Simulation summary

[DD-PBE0 on HSE06 geometries] wurtzite GaN (P63mc), Mn on Ga's site next to O on N's site, charge 0, spin 5/2, about Cs symmetry, nucleus: Mn with 3 N at 2.05 Å and 1 O at 2.16 Å, part of the defect and with the most spin (remark: not checked against measurements): ⁵⁵Mn NQCC (eQV_zz/h) = 54.5 MHz
[LC-ωPBE-D3(BJ)/SMD//B3LYP-D4] the aqueous cleavage of the Si-N bond of Si(NH2)2(OH)-N(SiH3)2 (a cluster model of silicon nitride) by HF2⁻ with NH4⁺, 3 further explicit waters, etchant at 1 mol/L, its parts already together, associative path (remark: this method missed its lab check): Gibbs free energy of the third intermediate (adduct) relative to the separated reactants at 25 °C = -62.8 kJ mol⁻¹, ΔG(TS4) vs. separated reactants (H transfer, 25 °C) = -2.5 kJ mol⁻¹, free energy ΔG of the fourth reaction intermediate referenced to infinitely separated reactants (adduct, 25 °C) = -7.9 kJ mol⁻¹, ΔG(TS5) vs. separated reactants (H transfer, 25 °C) = 15.0 kJ mol⁻¹, G(fifth intermediate, adduct) − G(separated reactants) at 25 °C = 0.7 kJ mol⁻¹, ΔG(isolated reactants → TS6) at 25 °C with the Si-N bond breaking in TS6 = 18.6 kJ mol⁻¹